Calculated properties

- Ag1 Br6 Cs2 P1 (space group Fm-3m, no. 225): DFT-LDA mean electron effective mass 0.23 electron masses
- Mg4 S1 Se2 Te1 (space group Pmm2, no. 25): DFT (PBEsol) mean electron effective mass 0.21 electron masses
- B1 Ba1 S3 (space group P1, no. 1): DFT (PBEsol) mean electron effective mass 1.26 electron masses
- C3 Ge2 Ti1 (space group P63mc, no. 186): r2SCAN meta-GGA mean electron effective mass 0.62 electron masses